Calculated properties

* NbMo4 [I4/m]: HISS density of states within about 0.2 eV of the Fermi level 0.369 states/eV per atom
* SnGe4 [I41/a]: r2SCAN density of states within about 0.2 eV of the Fermi level 0.007 states/eV per atom
* rutile IrO₂(100) slab, 9.0 Å thin film: r2SCAN (remark: doubtful: the cells may differ in a second way, such as a distortion that only some of them made, so their differences needn't come from the stated change) density of states within about 0.2 eV of the Fermi level 0.686 states/eV per atom
* hexagonal ScCr₆Ge₆(101̄1) slab [P6/mmm], 11.5 Å thin film: BEEF-vdW (remark: doubtful: the cells may be in different spin or electronic states, so their differences needn't come from the stated change) density of states within about 0.2 eV of the Fermi level 0.819 states/eV per atom
* monoclinic PdNi₄(100) slab [C2/m], 10.8 Å thin film: r2SCAN density of states within about 0.2 eV of the Fermi level 1.030 states/eV per atom, spin polarisation near the Fermi level -74.24 %, largest spin moment on one atom 0.878 μB
* tetragonal La₃AuZn₂ [P4/mmm]: r²SCAN+SOC density of states within about 0.2 eV of the Fermi level 0.840 states/eV per atom
* monoclinic Hf₂TaSSe₅ [Cm], 2D slab, 1 layer thick: LDA density of states within about 0.2 eV of the Fermi level 0.329 states/eV per atom
* triclinic Pt₄Cu₅Al(001) slab [P1̄], 11.5 Å thin film: BEEF-vdW density of states within about 0.2 eV of the Fermi level 0.371 states/eV per atom